The etch step (*NH)2(*O)SiF + HF(g) → (*NH)(*O)SiF2···*NH2 (HF adding across the Si-N back bond; NH in place of two of the site's O neighbours) on α-cristobalite SiO2(101) with 4.9 single silanols per nm² (1.63 nm² cell) was studied in transition-state theory on ωB97M-V//r2SCAN+rVV10 (remark: r2SCAN+rVV10 missed its lab check on barriers; a lower path may exist), where its log10 of the rate per vacant site in s⁻¹ for barrier crossing from the gas phase, 1 Torr and 25 °C equals -5.6, its log10 of the rate per vacant site in s⁻¹ for barrier crossing from the gas phase, 1 Torr and 250 °C equals -2.3, its log10 of the rate per vacant site in s⁻¹ for barrier crossing from the gas phase, 1 Torr and 600 °C equals -0.4, its log10 k (k in s⁻¹) at 25 °C, starting from the adsorbed state equals -2.0, its log10 k (k in s⁻¹) at 250 °C, starting from the adsorbed state equals 4.4 and its log10 k (k in s⁻¹) at 600 °C, starting from the adsorbed state equals 7.8.
The etch step (*Si)2(*SiH)SiH + H2O(g) → (*Si)(*SiH)SiH(OH) + *SiH (H2O breaking the Si-Si back bond) on Si(100)-(2×1), with one H on each dimer atom (1.18 nm² cell) was studied in transition-state theory on HSE06-D3(BJ)//r2SCAN+rVV10 (remark: r2SCAN+rVV10 missed its lab check on barriers), where its log10 of the rate per vacant site in s⁻¹ for barrier crossing from the gas phase, 1 Torr and 25 °C equals -20.2, its log10 of the rate per vacant site in s⁻¹ for barrier crossing from the gas phase, 1 Torr and 250 °C equals -10.5, its log10 of the rate per vacant site in s⁻¹ for barrier crossing from the gas phase, 1 Torr and 600 °C equals -5.2, its log10 k (k in s⁻¹) at 25 °C, starting from the adsorbed state equals -14.2 and its log10 k (k in s⁻¹) at 250 °C, starting from the adsorbed state equals -3.5.